Simulation summary

Task: estimate the r2SCAN result for tetragonal ScPd<sub>2</sub>Cu (P4/mmm).
Answer: bulk modulus 151 GPa